| Crystal | Symmetry | System | Functional | Result |
|---|---|---|---|---|
| Cs4CuAgAs2 | C2/m | - | MS-PBEl | hole mass (harmonic mean over directions) 1.347 m_e; energy of mixing from Cs2AgAs and Cs2CuAs in the Cmcm structure 1.312 meV/atom |
| Y$_3$Ru$_2$Au | P4/mmm, no. 123 | copper replacing gold, 1 of 4 replaced | SOGGA | density of states within about 0.4 eV of the Fermi level 0.547 states/eV per atom |